Computed values

crystal  symmetry  system  theory  remark  formation enthalpy [eV]
triclinic AlAs3In4N2  P1, #1  neutral interstitial O, 30-atom cell, from the pure elements  DFT-r2SCAN  -  -1.72
hexagonal PtRu5  P-62m, #189  neutral Ru vacancy (next to 3 Pt and 9 Ru), 36-atom cell, Ru-rich  MACE-MPA-0 (machine-learned potential)  -  2.63
tetragonal Ge2Ni2PdRh  P4mm, #99  neutral Ge vacancy (next to 4 Ni, 1 Pd and 4 Rh), 24-atom cell, from the pure elements  DFT-PBEsol  -  3.84
cubic AlCuGe  F-43m, #216  neutral antisite Cu on the Al sublattice, 24-atom cell, from the pure elements  rSCAN  doubtful: it includes the strain energy of another functional's geometry  0.47
Fe2ZnAl  I4/mmm  neutral Fe-on-Al antisite, 36-atom cell, from the pure elements  DFT-r2SCAN  -  0.48
tetragonal CoGaMo  I4mm, #107  neutral Ga vacancy, 27-atom cell, from the pure elements  DFT-HSE06  doubtful: it includes the strain energy of another functional's geometry  1.27
tetragonal Cu2Pd  I4/mmm, #139  neutral Cu vacancy, 27-atom cell, Pd-rich  DFT-r2SCAN  -  0.93
trigonal Mg3Rh2Y3Zn  P31m, #157  neutral Mg vacancy, 27-atom cell, from the pure elements  DFT-r2SCAN  -  0.60
orthorhombic Ca5F2N4Ta  Amm2, #38  neutral Ca vacancy (4-fold site), 36-atom cell, from the pure elements  DFT-PBEsol  doubtful: a missing or small moment may come from starting with too little spin, or none  0.90
Ga5AlAs5Sb  Pm  neutral F interstitial, 24-atom cell, from the pure elements  DFT-HSE06  doubtful: it includes the strain energy of another functional's geometry  -2.06
rhombohedral Ga2InRuSc4  R-3m, #166  neutral Ga vacancy, 32-atom cell, from the pure elements  DFT-PBEsol  -  1.68
orthorhombic BiCuS3Sr  Cmcm, #63  neutral Bi vacancy, 36-atom cell, from the pure elements  DFT-HSE06  doubtful: it includes the strain energy of another functional's geometry  3.57